Calculated properties

According to AM05, cubic Ru2BaSrO6 [No. 225] (P = 4 GPa) has a density of states within about 0.2 eV of the Fermi energy of 0.700 states/eV per atom, a spin polarisation of the electronic states near the Fermi level of 7.41 % and a largest local magnetic moment (spin contribution) of 0.572 μ_B. According to MACE-MPA-0 (machine-learned potential), tetragonal Hf2N (dihafnium nitride) [No. 136] has a volume of 16 Å³/atom. At the revPBE level, cubic NaS (sodium disulfide) [No. 216] shows a computed electronic band gap of 0.0 eV. At the GGA-PBE level, hexagonal SnIn2CuO6 [No. 187] shows a magnetization M of 0.1 μB/atom. According to GGA-PBEsol, Eu2CoAg [P4/mmm] (remark: doubtful) has a volume of 22 Å³/atom. At the GGA-PBEsol level, hexagonal ordered Sr0.5Ca0.5O [No. 187] ([1-100] axis strained uniaxially by +1%) shows a lattice constant a of 3.435 Å, a cell parameter along the c axis of 5.980 Å, a ρ of 4.372 g/cm3, a mean nearest-neighbor separation of 2.452 Å, a shortest Ca nearest-neighbour distance of 2.431 Å and a longest center-to-vertex distance in the Ca coordination polyhedron of 2.454 Å. At the GGA-PBEsol level, BaSnZr2O6 [P4/mmm] shows a ρ of 6.158 g/cm3, a mean nearest-neighbor separation of 2.246 Å, a lattice constant a of 4.162 Å, a cell parameter along the c axis of 8.318 Å and a ⟨d⟩ from the Sn site to its 12 NNs of 2.934 Å. At the GGA-PBEsol level, monoclinic Ni6Pt [No. 12] (alternating spin-up and spin-down (010) planes) shows a largest local magnetic moment (spin contribution) of 0.000 μ_B and a total energy relative to the FM-initialised calculation of 44.50 meV per Ni atom. At the GGA-PBE level, monoclinic ordered Sn0.5Si0.5O2 [No. 4] ((100) biaxial strain, ε = +1.6%) shows a lattice constant a of 7.489 Å, a b-axis length of 7.708 Å, a cell parameter along the c axis of 7.719 Å, a ρ of 3.142 g/cm3, a mean nearest-neighbor separation of 1.744 Å and a shortest Si nearest-neighbour distance of 1.629 Å. According to PET-OMat-S (machine-learned potential), hexagonal YGdN2 [No. 187] (remark: without LO-TO splitting) has a highest optical phonon frequency at Γ of 405 cm-1. At the r2SCAN meta-GGA level, Al5PAs4 [Cm] (on the lattice of Ga5PAs4) shows a computed electronic band gap of 1.7 eV. According to GGA-PBEsol, tetragonal AlCo2La2As [No. 99] ((001) biaxial strain, ε = +1.5%) has a density of states within about 0.2 eV of the Fermi energy of 0.685 states/eV per atom, a spin polarisation of the electronic states near the Fermi level of 5.16 % and a largest local magnetic moment (spin contribution) of 0.694 μ_B. According to SevenNet-l3i5 (machine-learned potential), orthorhombic Nb2TaZrN4 [No. 25] has a lowest zone-center optical phonon frequency (negative if imaginary) of 122.6 cm-1. At the GGA-PBE level, Li2Ca2AsSb [P4mm] shows a volume of 30 Å³/atom. According to HSEsol, hexagonal yttria [No. 164] has a computed lowest direct band-gap energy E_dir of 6.076 eV. Experiment gives Y2O3 (Ia-3) a band gap of 5.8 eV. At the AM05 level, TaNbN2 [P3m1] (+2% uniaxial strain along [11-20], other dimensions held) shows a computed electronic band gap of 0.0 eV.